Calculated properties

r2SCAN, static, by perturbation theory gives ScAl3(BO3)4 (R32, no. 155) a maximum static SHG coefficient for parallel polarizations of 3.13 pm/V and a powder average of the second-order non-linear coefficient d at zero frequency of 2.16 pm/V.
DFT (LDA) predicts that CaHf3B8 (P6/mmm) has a net magnetic moment μ of 0.0 μ_B/atom.
DFT-HSE06 gives InGe3Te (R-3m, no. 166) a computed minimum direct band gap of 0.41 eV and a computed electronic band gap Eg with SOC included of 0.30 eV.
derived from AMSET without the carriers' screening of phonons (r2SCAN's bands fitted to HSE06's, with spin-orbit coupling), and from the phonons' Boltzmann equation (r2SCAN) gives La3BiO7 (Cmcm, no. 63) a p-type zT_max at 900 K with κ_lat extrapolated from 300 K of 0.090.
r2SCAN+rVV10 gives Sc2SeS2 (Immm, no. 71) a D_calc of 3.44 g cm⁻³, a decomposition energy (negative if stable) of 16 meV/atom and a cohesive energy Ec of 5.58 eV per atom.
r2SCAN, from the optical spectrum gives Rb2Ba2O (P63/mmc, no. 194) (wavelength: 633, thickness: 10) an intraband plasma energy ħω_p of 1.79 eV.
DFT-r2SCAN predicts that Mg5Si3 (P63/mcm) has a D_calc of 2.21 g cm⁻³, a decomposition energy (negative if stable) of 175 meV/atom, a cohesive energy Ec of 2.84 eV per atom and a DOS at EF of 0.27 per eV per atom.
HSE06+D3 predicts that ReSeS (P-1, no. 2) (temperature: 300) has a phonon thermal conductivity in the direction of highest conductivity at 300 K from HSE06 Boltzmann transport calculations of 52.77 W/m·K, a κL,avg (300 K, isotopically pure, BTE, HSE06) of 33.06 W/m·K, a fractional four-phonon scattering rate Γ4/Γ_tot of heat-carrying phonons at 300 K from the HSE06 Boltzmann transport equation (BTE) of 1.0 %, a MFP below which phonons contribute 50% of κ_lat at 300 K (HSE06, BTE) of 170.5 nm, a κph(300 K) along a from HSE06 Boltzmann transport calculations of 51.69 W/m·K and a BTE-calculated LTC along the b axis at 300 K using HSE06 of 41.88 W/m·K.